| formula | case | method | in-plane ⟨Y2D⟩ [N/m] |
|---|---|---|---|
| InS | sheet | PET-OMAD-S (machine-learned potential) | 50.60 |
| BiOI | 2D slab | SevenNet-0 (machine-learned potential) | 65.54 |
| SbTeCl | 2D slab | LDA | 32.44 |
| ZnBr2 | 2D slab | r2SCAN | 32.67 |